{"formula": "trigonal Hf3S2Te4", "sg": "P3m1, No. 156", "xc": "rev-vdW-DF2", "volume [Å³/atom]": 27.2}
{"formula": "cubic xenon", "sg": "Im-3m, No. 229", "case": "at a pressure of 3 GPa", "xc": "r²SCAN+D3(BJ)", "volume [Å³/atom]": 44.7}
{"formula": "tetragonal NiRu4V5", "sg": "P4/mmm, No. 123", "xc": "PET-OMat-S (machine-learned potential)", "volume [Å³/atom]": 13.3}
{"formula": "Ni4Cu5", "sg": "I4/mmm", "xc": "r²SCAN", "volume [Å³/atom]": 11.0}
{"formula": "Rh4Ir", "sg": "R-3m", "xc": "HSE06", "volume [Å³/atom]": 13.6}
{"formula": "monoclinic Sr4Li4As3P", "sg": "Pm, No. 6", "case": "at a pressure of 2 GPa", "xc": "BEEF-vdW", "volume [Å³/atom]": 22.1}
{"formula": "Cs3InF6", "sg": "Fm-3m", "xc": "r²SCAN", "volume [Å³/atom]": 23.0}
{"formula": "orthorhombic GaAlCuCo2Ti", "sg": "Amm2, No. 38", "xc": "r²SCAN", "volume [Å³/atom]": 12.4}